formula, space group, system, functional, result
Ga3PAs2, Imm2, -, MACE-MPA-0 (machine-learned potential), bulk modulus K 73 GPa
CuGeSe2, P4mm, -, rVV10, V/N 23.2 Å3/atom
FeNiN, P4/mmm, +1% biaxial strain in the (001) plane, DFT (PBE), V/N 9.9 Å3/atom
Ba2FeTl2O6, I4/mmm, -, PBE+U, V/N 16.7 Å3/atom